Simulation summary

[HSE] Hf6Nb2WIn3 [Cmmm, No. 65]: mean density of states in a window of roughly ±0.4 eV centred on E_F = 0.560 states/eV per atom
[GGA-PBEsol] MgV2S4O2 [Cm, No. 8]: G_H = 14.14 GPa, polycrystalline Young's modulus (Hill) = 35.66 GPa, maximum phonon frequency at Γ (simulation cell) = 784.5 cm-1, ν_H = 0.261, longitudinal sound speed in the polycrystalline material = 3.922 km s⁻¹, shear sound speed (polycrystalline) = 2.231 km s⁻¹
[GGA-PBEsol] half-Heusler TiCoSb [F-43m], -3% uniaxial strain along [110]: softest optical mode frequency at q = 0 (negative if unstable) = 234.3 cm-1, directionally averaged lattice thermal conductivity κ_L at room temperature = 25.91 W/(m K), directionally averaged lattice thermal conductivity at room temperature without isotope scattering = 26.53 W/(m K); vs measured: TiCoSb (half-Heusler, F-43m): thermal conductivity 25 W/(m K) (323 K, undoped)
[GGA-PBEsol] FeCo2AlC [P4/mmm]: mean density of states in a window of roughly ±0.2 eV centred on E_F = 0.658 states/eV per atom, spin polarization near E_F = -26.61 %, G_H = 141.9 GPa, polycrystalline Young's modulus (Hill) = 359.3 GPa, elastic stiffness constant C11 = 516.9 GPa, elastic stiffness constant C12 = 121.9 GPa
[AM05] MnHfF6 [R-3]: magnetic moment per atom = 0.62 μB/atom
[r2SCAN-L] NiCu2In4 [R-3m, No. 166]: mean density of states in a window of roughly ±0.2 eV centred on E_F = 0.441 states/eV per atom
[AM05] Li2YInSeS3 [Pm, No. 6]: electron effective mass = 0.42 m_0
[r²SCAN] AlGa3O6 [Cm, No. 8]: shear sound speed (polycrystalline) = 4.021 km s⁻¹, θ_D^el = 614.0 K
[GGA-PBEsol] V3Co2Ir [C2/m, No. 12] (remark: without LO-TO splitting): highest-frequency Γ mode without LO–TO splitting = 279 cm-1
[r2SCAN+SOC] Lu3Ru2In [P4/mmm, No. 123]: mean density of states in a window of roughly ±0.4 eV centred on E_F = 0.452 states/eV per atom
[HSE12s] Co2MnAl [P4/mmm]: calculated bandgap = 0.00 eV
[evGW@r2SCAN] Pb3CdS4 [Pmmm]: calculated bandgap = 0.73 eV
[HSE06+D3(BJ)] Nb2O5 [Pmmn] (remark: without LO-TO splitting): highest-frequency Γ mode without LO–TO splitting = 1014 cm-1; vs measured: Nb2O5 (H, P2/m): highest zone-centre phonon 995 cm⁻¹ (298 K)
[HISS] HfNb3CN3 [Amm2, No. 38]: calculated bandgap = 0.00 eV
[MS-B86bl] Y3Zn [P4/mmm, No. 123]: volume = 28.6 Å³/atom
[GGA-PBEsol] FeIr3 [P4/mmm, No. 123], +3.6% biaxial strain in the (110) plane: mean density of states in a window of roughly ±0.4 eV centred on E_F = 1.135 states/eV per atom, maximum phonon frequency at Γ (simulation cell) = 202.4 cm-1, maximum atom-resolved spin moment = 2.620 Bohr magnetons, strain energy = 67.32 meV atom⁻¹, half-trace of the in-plane stress tensor (compression negative) = 20.73 GPa